Computed values

Compound & Symmetry & System & Method & Remark & E_f [eV] \\
\hline
Ag4Ba2Bi3Sb & P-4m2 & V_Ba× center, relative to the pure elements, supercell of 30 atoms & r²SCAN+SOC & doubtful: it includes the strain energy of another functional's geometry & 3.8 \\
MoTaW2 & Immm & W_Ta× center, relative to the pure elements, supercell of 36 atoms & r2SCAN & - & 0.4 \\
Al4NiSi2Y2 & I4/mmm & Ni_Si× center, relative to the pure elements, supercell of 36 atoms & PBEsol & doubtful: it relaxed to a cell whose proportions differ from the given one's by over 8% & 0.2 \\
Au2SnTi & P4/mmm & Ti_Au× center, relative to the pure elements, supercell of 32 atoms & PET-OMat-S (machine-learned potential) & - & -0.3 \\
CaCl6SbTl & P312 & Kr_i× center, relative to the pure elements, supercell of 27 atoms & r2SCAN & - & 0.8 \\
Al4Fe3Zn & P4/mmm & Zn_Fe× center (site 2 of 3), relative to the pure elements, supercell of 32 atoms & MACE-MPA-0 (machine-learned potential) & - & 0.3 \\
FeGaZr4 & P4/mcc & Ga_i× center, relative to the pure elements, supercell of 24 atoms & LDA & doubtful: it includes the strain energy of another functional's geometry & -0.6 \\
Ag12InSn3 & P4/mmm & neutral Ag vacancy (site 2 of 5), 32-atom cell, from the pure elements & TM & doubtful: it includes the strain energy of another functional's geometry & 1.0 \\
Sr2CaPbS4 & P2/m & neutral S vacancy (next to 1 Ca, 2 Pb and 3 Sr), 32-atom cell, from the pure elements & r2SCAN & - & 4.1 \\
ordered Sc0.5In0.5N & Pmmm & V_In× center (site 1 of 2), relative to the pure elements, supercell of 24 atoms & r²SCAN-L & doubtful: it includes the strain energy of another functional's geometry & 4.5 \\
AuCr4GaS8 & F-43m & V_S× center (next to 1 Au and 3 Cr), relative to the pure elements, supercell of 28 atoms & WC & not the ground state; doubtful: it includes the strain energy of another functional's geometry & 3.3 \\
Ga2Al5As2Sb5 & R3m & neutral Ga-on-Sb antisite (site 5 of 5), 42-atom cell, from the pure elements & HSE06 & doubtful: it includes the strain energy of another functional's geometry & 2.0 \\
Rb2TeO4 (rubidium tellurate) & I4/mmm & H_i× center, relative to the pure elements, supercell of 35 atoms & HSE06 & doubtful: it includes the strain energy of another functional's geometry & 0.3 \\
As2Ba2Ca2O & I4/mmm & Ca_Ba× center, relative to the pure elements, supercell of 35 atoms & r2SCAN & - & 0.2 \\
CaCu2Pt3 & P6/mmm & Ca_i× center, relative to the pure elements, supercell of 36 atoms & MS1 & doubtful: it includes the strain energy of another functional's geometry & 0.3 \\
Cr4ScW & F-43m & V_Cr× center, relative to the pure elements, supercell of 24 atoms & PET-OMat-S (machine-learned potential) & - & 2.7 \\
Sc5Si2Sb & Fmmm & neutral Sb vacancy, 32-atom cell, from the pure elements & r²SCAN+SOC & doubtful: it includes the strain energy of another functional's geometry & 4.5 \\
Mg4ZrNb3N8 & R-3m & neutral N vacancy (next to 3 Mg and 3 Nb), 32-atom cell, from the pure elements & PET-MAD-S 1.6 (machine-learned potential) & - & 3.2 \\
Al3Ir2La & Cmcm & Ir_Al× center (9-fold site), relative to the pure elements, supercell of 24 atoms & r2SCAN & - & 1.0 \\
RuPtZnAl & F-43m & neutral Al-on-Ru antisite, 32-atom cell, from the pure elements & HSE06 & doubtful: it includes the strain energy of another functional's geometry & 0.5 \\
Pd7Au6Sn3 & P4/mmm & neutral Sn vacancy (next to 4 Au and 8 Pd), 32-atom cell, from the pure elements & r2SCAN & - & 1.7 \\
Sc2SiZn3 & Fmmm & V_Zn× center (site 2 of 2), relative to the pure elements, supercell of 36 atoms & HSE06 & doubtful: it includes the strain energy of another functional's geometry & 1.3 \\
HfNbZn8Zr2 & Cm & V_Zr× center (next to 1 Hf, 12 Zn and 3 Zr), relative to the pure elements, supercell of 36 atoms & MACE-MPA-0 (machine-learned potential) & - & 2.1 \\
A15 PtTa3 & - & V_Pt× center, 32-site supercell, μ_Ta at the Ta-rich limit & PBEsol & - & 3.3 \\